## bixbyite In2O3 (Ia-3), Cu on In's site, charge -1, spin 1/2, on the In site with 6 O at a mean 2.19 Å, about C2 symmetry, nucleus: In with 6 O at 2.15 to 2.23 Å, 3.29 Å from the atom with the most spin, mean of 2 alike
PBEsol on HSE06 geometries results
quadrupole coupling eQVzz/h of ¹¹⁵In: 93.6 MHz
net spin on the atom (in its Voronoi cell): -0.001 electrons

## IGZO (#10), hafnium–vacancy complex (Hf_In–V_In), Ga and Zn ordered in rows, charge -1, spin 1/2, on the In site with 6 O at a mean 2.19 Å and the In site with 6 O at a mean 2.19 Å, about C1 symmetry, nucleus: In with 6 O at 2.14 to 2.22 Å, 5.07 Å from the atom with the most spin
PBEsol on HSE06 geometries results
remark: the sign means little, as η is near 1
quadrupole coupling eQVzz/h of ¹¹⁵In: 150 MHz